formula, symmetry, case, method, remark, calculated smallest direct gap [eV]
HfPtS4, No. 10, +2% isotropic strain within the (100) plane, PBE+D3(BJ), -, 0.895
Sr4CuCoN4, No. 12, "+1% biaxial strain in (001), no Poisson relaxation", GGA-PBEsol, doubtful: the gap is so narrow that the bands may be crossed or inverted, 0.149
AgBiCl4, No. 12, -, PBE+D4, -, 1.694
Zr2N2ClBr, No. 25, +0.8% isotropic strain within the (001) plane, HSE06@PBE, -, 3.041
Na2SnWO6, No. 148, -1.5% isotropic strain within the (0001) plane, HSE06@PBE, -, 5.007
BaSc2SnO6, No. 155, -, r²SCAN, -, 1.857
Ti3SiO8, No. 10, -2.4% isotropic strain within the (001) plane, GFN1-xTB (tight binding), -, 1.424
Mg4CdS5, No. 160, -, optB88-vdW, -, 2.177